Calculated properties

Ba5SrTi4O14 (Amm2), +1% uniaxial strain along [001]
functional: DFT (PBEsol)
strain energy: 0.655 meV per atom
axial stress under uniaxial loading (tensile positive): 1.596 GPa

Ni8GaGe2 (Immm)
functional: hybrid DFT (HSE06)
ΔHf: -0.25 eV per atom

L-LiTa3O8
functional: optB88-vdW
remark: doubtful: it includes the strain energy of another functional's geometry
ΔHf: -3.09 eV per atom

Zr4Ta4SiGe3 (Pm)
functional: PET-OMAD-S (machine-learned potential)
atomic volume: 17.9 Å^3/atom

NaTlBr2Cl2 (Cm)
functional: rev-vdW-DF2
electron band mass: 0.41 mₑ

WCr10 (C2/m), under biaxial strain of +1% in the (010) plane
functional: HSEsol
theoretical band gap Eg: 0.00 eV

Zr2O (P-3m1)
functional: DFT (r2SCAN)
ΔHf: -1.95 eV per atom

Lu3CuGeS7 (P63), external pressure of 5 GPa
functional: MACE-MPA-0+D3(BJ) (machine-learned potential)
atomic volume: 17.9 Å^3/atom

MgSn2I6 (C2/m), fixed MgGe2I6 cell
functional: SCAN0
theoretical direct band gap: 3.309 eV

stannous selenide (SnSe), sheet, in-plane εxx = εyy = +6%
functional: DFT (r2SCAN)
remark: doubtful: it relaxed to a cell whose proportions differ from the given one's by over 8%
conduction band minimum below the vacuum level: 3.45 eV

CaH2F4 (Fddd)
functional: DFT (PBEsol)
hole eff. mass (directional harmonic avg.): 4.258 mₑ
G_Hill: 24.36 GPa
VRH-averaged elastic modulus E: 64.30 GPa
Poisson's ratio (Hill): 0.320
longitudinal acoustic velocity (polycrystalline average): 5.884 km s⁻¹

magnesium metastannate (MgSnO3) (P4mm), fixed MgTiO3 cell
functional: rev-vdW-DF2
electron band mass: 0.24 mₑ

Zn4O3Te (I-42m)
functional: CAM-B3LYP
remark: doubtful
theoretical band gap Eg: 3.98 eV

Mg2CdZnTe4 (C2)
functional: PET-OMat-S+D3(BJ) (machine-learned potential)
polycrystalline transverse sound velocity: 1.698 km s⁻¹
Debye temperature from elastic constants: 178.6 K

Cs2ThI6 (Fm-3m)
functional: PET-OMat-S (machine-learned potential)
ΔHf: -1.58 eV per atom

Cu3AgAl3 (R3)
functional: DFT (r2SCAN)
atomic volume: 13.7 Å^3/atom

YZn2Al (P63/mmc), on the lattice of YPd2Al
functional: PET-MAD-S 1.6 (machine-learned potential)
K0: 69 GPa

TaNb9 (P4/mmm), +2% biaxial strain in the (001) plane, other dimensions held
functional: LAK
remark: doubtful: the k-mesh, or the interpolation on it, may be too coarse
mean density of states in a window of roughly ±0.2 eV centred on EF: 1.521 states/eV per atom

InAl5P3Sb3 (P3m1)
functional: DFT (LDA)
remark: doubtful: it includes the strain energy of another functional's geometry
ΔHf: -0.25 eV per atom

LuLiSn2 (P4/nmm)
functional: DFT (r2SCAN)
mean density of states in a window of roughly ±0.2 eV centred on EF: 0.489 states/eV per atom

lead zirconate titanate 50/50 (Pb2ZrTiO6) (P4/mmm)
functional: DD-r2SCANH
theoretical direct band gap: 2.979 eV

B6As5Sb (Cm)
functional: DFT (r2SCAN)
atomic volume: 14.4 Å^3/atom

K2LiGaF6 (Fm-3m), external pressure of 10 GPa
functional: DFT (r2SCAN)
electron band mass: 0.75 mₑ

Bi3SbSe2Te4 (Pm)
functional: rev-vdW-DF2
median optical transition energy: 1.875 eV

NbMo5N3 (P3m1)
functional: PET-OMAD-S (machine-learned potential)
lowest Γ-point phonon frequency excluding acoustic modes (imaginary reported as negative): 70.05 cm-1

PdAuAg2In6 (P2), on the lattice of PdAuAg2Sn6
functional: optB86b-vdW
mean density of states in a window of roughly ±0.2 eV centred on EF: 0.410 states/eV per atom

C4H6Cl10Ge4 (P-1)
functional: PET-MAD-S 1.6+D3(BJ) (machine-learned potential)
ΔHf: -0.65 eV per atom

B19 TiAu (Pmma), +1.5% uniaxial strain along [010], other dimensions held
functional: TASK
magnetic moment: 0.77 μ_B/atom

C2H6N10O2 (P-1), at 2 GPa
functional: HSE06+D3(BJ)
theoretical band gap Eg: 4.46 eV

Y4N3 (R-3m), external pressure of 8 GPa
functional: DFT (PBEsol)
mean density of states in a window of roughly ±0.2 eV centred on EF: 0.218 states/eV per atom

Ba6SbP5 (P31m)
functional: GAM
ΔHf: -0.66 eV per atom

LiLuNiGe (F-43m)
functional: hybrid DFT (HSE06)
atomic volume: 14.8 Å^3/atom